{"formula": "orthorhombic Ir1 Rh5 Ru1 V1", "sg": "Immm", "xc": "r2SCAN meta-GGA", "net magnetic moment [μB/atom]": 0.10}
{"formula": "monoclinic Ba1 S2", "sg": "C2/c", "xc": "r2SCAN meta-GGA", "net magnetic moment [μB/atom]": 0.00}
{"formula": "NiAs-type MgSe", "xc": "r²SCAN+rVV10", "net magnetic moment [μB/atom]": 0.00}
{"formula": "cubic Nb1 Re2 Ti1", "sg": "Fm-3m", "xc": "r2SCAN meta-GGA", "net magnetic moment [μB/atom]": 0.00}
{"formula": "trigonal Al7 Ge1 Re4", "sg": "P3_212", "xc": "r2SCAN meta-GGA", "remark": "the magnetic order is undecided", "net magnetic moment [μB/atom]": 0.05}
{"formula": "cubic Al1 Zr3", "sg": "Pm-3n", "xc": "r2SCAN meta-GGA", "remark": "the magnetic order is undecided", "net magnetic moment [μB/atom]": 0.10}
{"formula": "orthorhombic La1 O3", "sg": "Cmcm", "xc": "r2SCAN meta-GGA", "remark": "the magnetic order is undecided", "net magnetic moment [μB/atom]": 0.00}
{"formula": "Tb2YN", "sg": "P-3m1", "xc": "r2SCAN meta-GGA", "remark": "4f moments left out", "net magnetic moment [μB/atom]": 0.00}
{"formula": "triclinic Al1 H2 K1 Mg3 O12 Si3", "sg": "P1", "xc": "r2SCAN meta-GGA", "net magnetic moment [μB/atom]": 0.00}
{"formula": "tetragonal As4 Cu1 La1 Th2", "sg": "I-42d", "xc": "r2SCAN meta-GGA", "net magnetic moment [μB/atom]": 0.00}
{"formula": "tetragonal Bi1 Li1 Se2", "sg": "P4_12_12", "xc": "HSEsol", "net magnetic moment [μB/atom]": 0.00}
{"formula": "tetragonal Br5 Cs1 Sn2", "sg": "I4/mcm", "xc": "r²SCAN+rVV10", "net magnetic moment [μB/atom]": 0.00}
{"formula": "Ta13Nb2", "sg": "P42/mnm", "xc": "DFT (PBEsol)", "net magnetic moment [μB/atom]": 0.00}
{"formula": "Ta2IrAl3", "sg": "P63/mmc", "xc": "DFT (PBEsol)", "net magnetic moment [μB/atom]": 0.00}
{"formula": "cubic Bi3 Br1 Sr4", "sg": "Pm-3m", "xc": "r²SCAN+rVV10", "net magnetic moment [μB/atom]": 0.00}
{"formula": "monoclinic N4 Si3", "sg": "C2/m", "xc": "r2SCAN meta-GGA", "net magnetic moment [μB/atom]": 0.00}
{"formula": "trigonal Nd1 Pr1 Te2", "sg": "P-3m1", "xc": "r²SCAN+rVV10", "remark": "4f moments left out", "net magnetic moment [μB/atom]": 0.00}
{"formula": "tetragonal Ca1 Pb4 Se5", "sg": "P4/nmm", "xc": "r²SCAN+rVV10", "net magnetic moment [μB/atom]": 0.00}
{"formula": "orthorhombic As39 B39 Ge1 Si1", "sg": "Pmm2", "xc": "HSE06 hybrid DFT", "net magnetic moment [μB/atom]": 0.00}
{"formula": "monoclinic C2 Hf1 Mg4 N8 Sn1", "sg": "P2/m", "xc": "DFT (PBEsol)", "net magnetic moment [μB/atom]": 0.00}
{"formula": "orthorhombic Ba1 Bi3 I1 O4 Se1", "sg": "Pmn2_1", "xc": "r2SCAN meta-GGA", "net magnetic moment [μB/atom]": 0.00}
{"formula": "rhombohedral Al1 Li1 O6 Ti2", "sg": "R3", "xc": "r2SCAN meta-GGA", "net magnetic moment [μB/atom]": 0.00}
{"formula": "monoclinic Pt5 Sb1 Se3", "sg": "P2_1", "xc": "r2SCAN meta-GGA", "net magnetic moment [μB/atom]": 0.00}
{"formula": "tetragonal Hf3 O12 Si1 Ti2", "sg": "I4_1/a", "xc": "r2SCAN meta-GGA", "net magnetic moment [μB/atom]": 0.00}
{"formula": "monoclinic As1 S11 Tm10", "sg": "C2/m", "xc": "r2SCAN meta-GGA", "remark": "4f moments left out", "net magnetic moment [μB/atom]": 0.00}
{"formula": "monoclinic Ba5 O6 Y1", "sg": "C2/m", "xc": "r2SCAN meta-GGA", "net magnetic moment [μB/atom]": 0.00}
{"formula": "tetragonal Al4 Be1", "sg": "I4/m", "xc": "r2SCAN meta-GGA", "net magnetic moment [μB/atom]": 0.00}
{"formula": "hexagonal Ge2 Rh3 Sb1", "sg": "P6/mmm", "xc": "vdW-DF-cx", "net magnetic moment [μB/atom]": 0.00}
{"formula": "monoclinic Ge3 S8 Si1", "sg": "C2", "xc": "r²SCAN+rVV10", "net magnetic moment [μB/atom]": 0.00}
{"formula": "tetragonal Cs2 Pb1 Si1", "sg": "P-42c", "xc": "r2SCAN meta-GGA", "net magnetic moment [μB/atom]": 0.00}
{"formula": "cubic Ba1 I2", "sg": "Fm-3m", "xc": "r2SCAN meta-GGA", "net magnetic moment [μB/atom]": 0.00}
{"formula": "orthorhombic As2 Si1 Zn1", "sg": "Pna2_1", "xc": "HSE06 hybrid DFT", "net magnetic moment [μB/atom]": 0.00}